Simulation summary

KRuO3 in P21/m by GGA-PBEsol → net spin moment 0.16 Bohr magnetons per atom
SrRh2S6 in P-31m, #162 by r²SCAN → D(E) averaged from about 0.2 eV below to about 0.2 eV above EF 0.414 states/eV per atom
Cd4ZnS5 in R3m by mBJ → theoretical band-gap energy 2.66 eV
BaSrBi4O12 in C2/m, #12, +0.8% (001) biaxial strain by PET-OMat-S (machine-learned potential) → elastic strain energy 0.543 meV per atom, average in-plane stress (tensile positive) 0.646 GPa
TiZr3O8 in P-4m2 by GGA-PBEsol → theoretical lowest direct bandgap 2.313 eV
Ti5Cu3Ru2 in P3m1, #156 by GGA-PBEsol → D(E) averaged from about 0.2 eV below to about 0.2 eV above EF 1.048 states/eV per atom
Co2AgCuAl6 in P3m1, at 3 GPa by PET-MAD-S 1.6 (machine-learned potential) → cell volume per atom 14.3 Å³ per atom
MoTiCSi in R3m, #160, at a pressure of 3 GPa by GGA-PBEsol → D(E) averaged from about 0.2 eV below to about 0.2 eV above EF 0.789 states/eV per atom, average Fermi velocity 3.535 10⁵ m/s
Cs3K2AgSb2 in R-3m, -3.6% biaxial strain in the (10-10) plane by evGW0@PBEsol → theoretical band-gap energy 2.03 eV
ScCuO3 in R-3c by r²SCAN → E_form -2.07 eV per atom
SO2Cl2 in Fdd2, #43 by HSE06+D3 → theoretical lowest direct bandgap 5.941 eV
Ag2CuAl3 in P3m1, #156 by r²SCAN → cell volume per atom 15.5 Å³ per atom